DFT results

* Si₂H₆ decomposition (Si₂H₆* → 2 SiH₃*) on Si-terminated tetragonal MoSi₂(112) predosed with 5.6 I per nm², supercell area of 1.24 nm²: optB88-vdW//rev-vdW-DF2 (remark: the same calculation in rev-vdW-DF2 missed its lab check on clean surfaces' barriers; the surface itself rearranges; the barrier may be far too high, as the path may not begin at the reactant's lowest pose; the layer rearranges into a higher form than its reference, and a lower one may exist; the search may have missed a lower arrangement of the layer) activation barrier relative to the adsorbed reactant 1.93 eV, reverse activation barrier from the separately adsorbed products 1.67 eV
* AlHCl₂* → AlHCl* + Cl* step on the (001) face of Al/Cu-terminated η2-CuAl, indexed with b < c < a: r2SCAN+rVV10//rev-vdW-DF2 (remark: the same calculation in rev-vdW-DF2 missed its lab check) activation barrier relative to the adsorbed reactant 0.55 eV, transition-state energy relative to the gas-phase reactant -1.68 eV
* the reaction Ru(acac)3* → Ru(CH3C(O)CHC(CH2)O)(acac)2* + H* on Ru(10-15) precovered with 1.2 acac per nm², 1.69 nm² cell, acac: acetylacetonate: r2SCAN+rVV10//rev-vdW-DF2 (remark: the same calculation in rev-vdW-DF2 missed its lab check on clean surfaces' barriers) activation barrier relative to the adsorbed reactant 0.29 eV, transition-state energy relative to the gas-phase reactant -5.17 eV, transition-state energy relative to that on the clean surface, both referenced to the gas phase 0.81 eV
* splitting of CH₃N(C)CH(O)CHN(C)CH₃* into co-products CH₃N(C)CHCHO* and CH₃NC* on the (0001) face of cobalt: optB88-vdW//rev-vdW-DF2 (remark: the same calculation in rev-vdW-DF2 missed its lab check) activation barrier relative to the adsorbed reactant 0.35 eV
* the reaction Ir(EtCp)(CO)2* → Ir(CO)2* + (EtCp)* on Ir(111) precovered with 5.6 CO per nm², 1.61 nm² cell: rev-vdW-DF2 (remark: this method missed its lab check on clean surfaces' barriers) activation barrier relative to the adsorbed reactant 0.25 eV
* reaction Al(N(CH₃)₂)(CH₃)* → Al(CH₃)* + N(CH₃)₂* on Al-terminated D023-ZrAl₃(110): RPBE//rev-vdW-DF2 activation barrier relative to the adsorbed reactant 0.59 eV
* reaction SiH3CH3* → CH3* + SiH3* on Co/Si-terminated CoSi(100) precovered with 6.8 CH3 per nm², supercell area of 1.17 nm²: optB88-vdW//rev-vdW-DF2 (remark: the same calculation in rev-vdW-DF2 missed its lab check on clean surfaces' barriers; the layer rearranges into a higher form than its reference, and a lower one may exist) activation barrier relative to the adsorbed reactant 1.41 eV, reverse activation barrier from the separately adsorbed products 0.85 eV, transition-state energy relative to the gas-phase reactant 0.96 eV
* elementary step CCCHCHO* + * → CCCHCO* + H* on Rh(100): r2SCAN+rVV10//rev-vdW-DF2 (remark: the same calculation in rev-vdW-DF2 missed its lab check) activation barrier relative to the adsorbed reactant 0.60 eV
* decomposition of surface-bound HCOOH to surface-bound HCOO and H on Mo(321) with 10.8 coadsorbed F atoms per nm², supercell area of 1.11 nm²: rev-vdW-DF2 (remark: this method missed its lab check on clean surfaces' barriers) activation barrier relative to the adsorbed reactant 0.70 eV, reverse activation barrier from the separately adsorbed products 1.26 eV, transition-state energy relative to that on the clean surface, both referenced to the gas phase 1.22 eV
* the reaction Ti(N(CH3)2)Cl2* → Ti(N(CH3)2)Cl* + Cl* on Si-terminated C49-TiSi2(021) (axes a < c < b): RPBE//rev-vdW-DF2 activation barrier relative to the adsorbed reactant 0.33 eV
* SiCl₄* → SiCl₃* + Cl* on Si-terminated IrSi(011) (b < a < c) with 10.2 P nm⁻² preadsorbed, supercell area of 1.57 nm²: r2SCAN+rVV10//rev-vdW-DF2 (remark: the same calculation in rev-vdW-DF2 missed its lab check on clean surfaces' barriers; DFT didn't follow the whole path) activation barrier relative to the adsorbed reactant 0.74 eV, transition-state energy relative to the gas-phase reactant 0.36 eV
* Rh(CH₂CHCH₂)(CH₂CHCH)* → Rh(CH₂CHCH₂)* + CH₂CHCH* on the Al/Rh-terminated RhAl(110) surface with 11.9 preadsorbed Al atoms/nm², supercell area of 1.01 nm²: rev-vdW-DF2 (remark: this method missed its lab check on clean surfaces' barriers; DFT didn't follow the whole path) activation barrier relative to the adsorbed reactant 0.30 eV, reverse activation barrier from the separately adsorbed products 1.59 eV